Al2Cd (space group I4/mmm)
functional: PET-OMAD-S (machine-learned potential)
average volume per atom: 18 Å3/atom

barium strontium oxide (BaSrO2) (space group R-3m), (11-20) surface, 7.6 Å slab
functional: PBE
average nearest-neighbor distance: 2.404 Å
distance between the top and bottom atomic planes of the slab: 5.880 Å
shortest nearest-neighbor distance: 2.364 Å

HfWCN (space group P3m1)
functional: SevenNet-0 (machine-learned potential)
VRH shear modulus G: 100.5 GPa
aggregate Young's modulus Y (VRH): 275.0 GPa
C11: 478.4 GPa
C12: 264.4 GPa
C13: 247.7 GPa
C33: 682.6 GPa

silicon (Si), substitutional C impurity, 3.12% C substitution
functional: HSE06@PBE
calculated largest energy gap near the Fermi level: 1.128 eV
calculated electronic gap between occupied and empty levels: 1.128 eV
experiment: undoped Si (diamond structure, Fd-3m): band gap 1.12 eV